DFT results

Q: What does r²SCAN ΔSCF on r²SCAN+rVV10 geometries give for a surface Ir atom (bonded to 9 Ir, and to Si of the adsorbate; 0.1 Å above the adsorbate-free surface's top heavy atom) beside intact adsorbed SiHCl3 on adsorbate-free Ir (111) facet (surface coverage 0.98 nm⁻²) (remark: its lab check passed, but had no case like this; partly dissociated, with a bond stretched by over 18%; at best metastable, as a reacted form is lower)?
A: The core-level Ir 4f7/2 binding energy (from the Fermi level, calibrated to one measured line) is 60.49 eV, the core-level Ir 4f7/2 binding-energy shift (relative to the substrate's own line) is -0.31 eV, the initial-state part of the Ir 4f7/2 shift (relative to the substrate's own line) is -0.54 eV and the final-state (screening) part of the Ir 4f7/2 shift (relative to the substrate's own line) is 0.23 eV.